With r2SCAN+rVV10//rev-vdW-DF2, we obtain for the elementary step Si(CH3)3(OH)* + * → Si(CH3)3* + OH* on Ru(0001) (remark: the same calculation in rev-vdW-DF2 missed its lab check) an activation barrier relative to the adsorbed reactant of 1.14 eV and a transition-state energy referenced to the vapour-phase reactant of 0.04 eV.
Calculations on *HN(CH3)2 → *N(CH3)2 + *H over Mo(111) with r2SCAN+rVV10//rev-vdW-DF2 (remark: the same calculation in rev-vdW-DF2 missed its lab check) yield an activation barrier relative to the adsorbed reactant of 0.82 eV and a transition-state energy referenced to the vapour-phase reactant of -0.63 eV.